Computed values

Within r²SCAN, CaAg2S2 (P-3m1) is found to have a theoretical energy band gap of 1.26 eV.

In the lab, unstrained Ga2O3 (C2/m) shows a band gap of 4.8 eV. Within B3PW91, β-gallium(III) oxide (+1% (001) biaxial strain) is found to have a theoretical energy band gap of 4.27 eV.

Al1 As3 Ga3 P1 (P3m1) (+1% (0001) biaxial strain) was studied in LDA, where its theoretical energy band gap equals 0.61 eV.

CaSnSe2 (R-3m) was studied in GLLB-SC, where its theoretical energy band gap equals 1.82 eV.

As measured, MgCl2 (R-3m) has a band gap of 9.2 eV. Within GGA-PBEsol, magnesium dichloride (I4̄2d) is found to have a theoretical energy band gap of 5.24 eV.

BaSrTe2 (P4/mmm) (at 1 GPa) was studied in B3PW91, where its theoretical energy band gap equals 2.73 eV.

Cu2 Ge1 Te4 Zn1 (I4̄) was studied in HSE, where its theoretical energy band gap equals 0.70 eV.

Ba1 Bi1 Br1 Cd1 (R3̄m) was studied in r²SCAN, where its theoretical energy band gap equals 0.00 eV.

Within HSE, Br1 Cl1 Cs2 I2 Mg1 (Immm) is found to have a theoretical energy band gap of 4.39 eV.

K2 Mg3 Na2 P4 Zn1 (Fmm2) was studied in AM05, where its theoretical energy band gap equals 1.30 eV.

Bi2O2S (Pnnm) was studied in DSH, where its theoretical energy band gap equals 1.53 eV.

Within r²SCAN, Si3 Ti2 V1 (Amm2) (at 8 gigapascals) is found to have a theoretical energy band gap of 0.00 eV.

Within AM05, Co2NiGe2 (R3m) (-0.8% uniaxial strain along [11-20]) is found to have a theoretical energy band gap of 0.00 eV.

Pd2CuSn (I4/mmm) (-3% biaxial strain in the (010) plane) was studied in HSE, where its theoretical energy band gap equals 0.00 eV.

Measurements on ZnTiO3 (R-3) find a band gap of 3.1 eV. Within HSE, LiNbO3-type zinc metatitanate is found to have a theoretical energy band gap of 4.55 eV.

Mo1 Nb1 Zr1 (I4mm) was studied in GGA-PBEsol, where its theoretical energy band gap equals 0.00 eV.

Within optB88-vdW, C1 N5 Nb6 (P6̄m2) is found to have a theoretical energy band gap of 0.00 eV.

Within r2SCAN+D4, Cu4SeO (P-43m) is found to have a theoretical energy band gap of 1.40 eV.

Measurements on ZnSnP2 (I-42d) at ambient pressure find a band gap of 1.66 eV (298 K, direct). Within M06-HF, chalcopyrite zinc tin phosphide (I4̄2d) (at 3 gigapascals) is found to have a theoretical energy band gap of 5.78 eV.

Ga1 Si1 Ti4 (I422) was studied in HSEsol+SOC, where its theoretical energy band gap equals 0.00 eV.

Al7 Cu1 (P1̄) was studied in LDA, where its theoretical energy band gap equals 0.00 eV.

Al1 B2 In1 P4 (Pmm2) was studied in r2SCAN+SOC, where its theoretical energy band gap equals 0.68 eV.

Ge3 Sn1 Ta4 (Pm) was studied in HSE, where its theoretical energy band gap equals 0.00 eV.

Within r2SCAN+rVV10, Al1 Co2 Mn1 (Fm3̄m) (+1.2% (111) biaxial strain) is found to have a theoretical energy band gap of 0.00 eV.

Within SG4, Pd7 Sr1 (Fm3̄m) is found to have a theoretical energy band gap of 0.00 eV.

Cu1 In1 Mg1 S4 Zn1 (I4̄) was studied in MN12-SX, where its theoretical energy band gap equals 1.96 eV.

Experimentally, unstrained SiO2 (quartz, P3121) has a band gap of 9.0 eV (approximate). low cristobalite (silicon dioxide) ((001) biaxial strain, ε∥ = +1%, ε⊥ = 0) was studied in evGW0@PBEsol, where its theoretical energy band gap equals 8.97 eV.

Within evGW@r2SCAN, Cl2 F2 Pd1 Rb2 (Pmm2) is found to have a theoretical energy band gap of 5.81 eV.

As measured, unstrained CdTe (F-43m) has a band gap of 1.49 eV (300 K). Within DD-RSH-CAM, zinc-blende cadmium telluride (-1% (110) biaxial strain) is found to have a theoretical energy band gap of 1.72 eV.

silver arsenide (Pm3̄m) was studied in PBEsol+D3(BJ), where its theoretical energy band gap equals 1.30 eV.

Cr4 Ta1 Ti1 (F4̄3m) (-2% (110) biaxial strain) was studied in HSE03+SOC, where its theoretical energy band gap equals 0.00 eV.

Within r2SCAN+D3(BJ), S5 Se3 Ta4 (P3m1) (fixed Pd₄Se₃S₅ cell) is found to have a theoretical energy band gap of 0.00 eV.